Calculated properties

We ran r²SCAN+rVV10//rev-vdW-DF2 on SiHOH* → SiOH* + H* on Ru(0001) (remark: the same calculation in rev-vdW-DF2 missed its lab check; a bond is so stretched that an adsorbate may be little more than its pieces; no saddle was found on the path) and found that its energy of the highest point on the proposed path relative to the adsorbed reactant is 0.00 eV.
We ran ωB97M-V//PBE0-D3(BJ) on the gas-phase reaction HfCp2(OiPr)2 → HfCp2H(OiPr) + Me2CO (remark: not checked against measurements) and found that its one-step enthalpic barrier at 298 K is 210.6 kJ mol⁻¹, its one-step free-energy barrier, ΔG‡, at T = 298 K and p = 1 bar is 213 kJ mol⁻¹, its one-step free-energy barrier, ΔG‡, at T = 500 K and p = 1 bar is 214 kJ mol⁻¹ and its one-step free-energy barrier, ΔG‡, at T = 700 K and p = 1 bar is 214 kJ mol⁻¹.